| Crystal | System | Functional | Remark | Minimum Cu–Cu bond length [Å] | Maximum Cu–Cu bond length [Å] | Substrate–adsorbate bond distance d(Cu–F) [Å] |
|---|---|---|---|---|---|---|
| uncovered (111) face of copper | surface Cu atom (bonded to 9 Cu, and to F of the adsorbate; level with the adsorbate-free surface's top heavy atom; one of 3 alike) beside reacted ClF (split into F (on Cu) and Cl (on Cu)), coverage 1.14 per nm² | r²SCAN+rVV10 | other products may be lower | 2.46 | 2.62 | 2.09 |